PBE gives N3Nb2Ta (#31) (-1.6% (001) biaxial strain) a near-Fermi-level density of states (DOS, window half-width ≈ 0.4 eV) of 0.110 states/eV per atom, a strain-induced change in total energy of 13.19 meV atom⁻¹ and a mean biaxial stress (tension positive) of -12.14 GPa.
r2SCAN+D3(BJ)-ATM gives AlC4SiTi6 (#187) (+1% (0001) biaxial strain) (remark: doubtful: the average over energy may be far from the value at the Fermi level itself, and can even change the other way) a near-Fermi-level density of states (DOS, window half-width ≈ 0.4 eV) of 0.298 states/eV per atom.
PBEsol predicts that Ag4In6Rb (#187) has a near-Fermi-level density of states (DOS, window half-width ≈ 0.4 eV) of 0.323 states/eV per atom.
PBEsol gives Co3Pd (#44) (AFM stacking of FM (100) layers) a near-Fermi-level density of states (DOS, window half-width ≈ 0.4 eV) of 1.944 states/eV per atom, a highest spin magnetic moment among all atomic sites of 1.624 μ_B and an energy relative to the ferromagnetically initialized state of 259.1 meV per Co atom.
LDA gives IrRu (#123) (using the IrMn cell parameters) a near-Fermi-level density of states (DOS, window half-width ≈ 0.4 eV) of 0.826 states/eV per atom.
PBE+D3(BJ) gives ordered HfS1.2Se0.4Te0.4 (#8) (+2% uniaxial deformation along [100], cell otherwise fixed) (remark: doubtful) a near-Fermi-level density of states (DOS, window half-width ≈ 0.4 eV) of 0.126 states/eV per atom.
TPSS gives GeSn5 (#8) (+3.6% (010) biaxial strain) (remark: doubtful) a near-Fermi-level density of states (DOS, window half-width ≈ 0.4 eV) of 0.130 states/eV per atom.
PBE+U predicts that Mo2Se9W (#164) has a near-Fermi-level density of states (DOS, window half-width ≈ 0.4 eV) of 0.842 states/eV per atom.